{"formula": "Na2AgSbBr6", "sg": "R3", "case": "neutral Na_{i}, pure-element reservoirs, 30-atom supercell", "xc": "DFT-LDA", "remark": "doubtful: it includes the strain energy of another functional's geometry", "energy of formation [eV]": -1.01}
{"formula": "ordered ZnAl0.25In0.75NO", "sg": "P1", "xc": "r2SCAN meta-GGA", "E_onset (α = 10 μm⁻¹) [eV]": 2.664, "reflectance at 589 nm [%]": 16.93, "index of refraction at 589 nm": 2.341, "extinction coefficient k at 589 nm": 0.332, "index of refraction at 193 nm": 2.123, "extinction coefficient k at 193 nm": 0.940}
{"formula": "(100)-oriented VMoN surface", "sg": "P4/nmm", "case": "4.3-Å-thick slab", "xc": "GGA-PBEsol", "surface energy [J/m²]": 2.91}
{"formula": "(010)-oriented CsCuAs surface", "sg": "C2/m", "case": "4.1-Å-thick slab", "xc": "r2SCAN+SOC", "ionization potential [eV]": 2.94}
{"formula": "γ-InSe", "sg": "R3m", "case": "Pt_{In} (site 2 of 2), substituted fraction x = 1/14", "xc": "GAM", "remark": "doubtful: it includes the strain energy of another functional's geometry", "ΔE_sub [eV]": 1.73}
{"formula": "Co2CuSi2", "sg": "P4/mbm", "case": "Fe substituting for Co, 1 in 12", "xc": "r2SCAN meta-GGA", "electronic density of states near the Fermi level (within about 0.4 eV) [states/eV per atom]": 0.336}
{"formula": "Y4BiP3S4", "sg": "I-42m", "xc": "HSE06 hybrid DFT", "remark": "doubtful: the cell and its end members may not have kept one structure", "ΔH_mix relative to YBiS (P4/nmm) and YPS (P4/nmm) [meV/atom]": 7.549}
{"formula": "(110)-oriented TiVO4 surface", "sg": "Pmc21", "case": "10.4-Å-thick slab", "xc": "HSE06 hybrid DFT", "average nearest-neighbour interatomic distance [Å]": 1.765, "separation of the film's two opposite outermost atomic planes [Å]": 8.969, "minimum interatomic distance [Å]": 1.655}
{"formula": "Pb4S3Se", "sg": "Fmm2", "case": "neutral Se-on-Pb antisite (next to 4 S and 2 Se), 32-atom cell, from the pure elements", "xc": "GGA-PBEsol", "energy of formation [eV]": 2.34}
{"formula": "Mg2Ir5AlB2", "sg": "P4/mbm", "case": "Pt substituting for Ir (4-fold site), 1 in 20", "xc": "DFT-LDA", "electronic density of states near the Fermi level (within about 0.4 eV) [states/eV per atom]": 0.285}
{"formula": "Si4C", "sg": "Imm2", "case": "Bi_{Si} (site 2 of 5), substituted fraction x = 1/40", "xc": "PET-OMAD-S (machine-learned potential)", "ΔE_sub [eV]": 3.07}
{"formula": "MgTiIrGa", "sg": "F-43m", "xc": "r2SCAN+D3(BJ)+SOC", "remark": "doubtful: it includes the strain energy of another functional's geometry", "formation enthalpy [eV per atom]": -0.66}
{"formula": "(110)-oriented B2 CsH surface", "case": "10.5-Å-thick slab", "xc": "vdW-DF-C09", "ionization potential [eV]": 2.57}
{"formula": "Zr5AlSn2", "sg": "C2/c", "case": "neutral V_{Al}, pure-element reservoirs, 32-atom supercell", "xc": "HSE06 hybrid DFT", "remark": "doubtful: it includes the strain energy of another functional's geometry", "energy of formation [eV]": 3.95}
{"formula": "(001)-oriented Mg3MoN4 surface", "sg": "C2/m", "case": "12.1-Å-thick slab", "xc": "GGA-PBEsol", "ionization potential [eV]": 4.18}
{"formula": "Sc5Pd4Zn", "sg": "P4/mmm", "case": "neutral V_{Zn}, pure-element reservoirs, 40-atom supercell", "xc": "r2SCAN+SOC", "remark": "doubtful: it includes the strain energy of another functional's geometry", "energy of formation [eV]": 1.47}